| formula | symmetry | functional | remark | highest zone-center phonon [cm-1] |
|---|---|---|---|---|
| Au2CuSi | No. 123 | DFT (PBEsol) | without LO-TO splitting | 179 |